[GW (G₀W₀@PBEsol)] ordered AlP0.5Sb0.5 (P-4m2), uniaxial [001] strain of -0.75%: computed VBM–CBM gap = 1.17 eV